Simulation summary

- AlN (No. 186), ordered P-for-N substitution (1 per 8 N sites), wurtzite, charge-neutral Al<sub>8</sub>N<sub>7</sub>P supercell, space group P3m1, uniaxial tension along [0001], other stress components relaxed: PBEsol Cauchy stress at 12.5% tensile strain 29.3 GPa, Cauchy stress at 12.8% tensile strain 29.3 GPa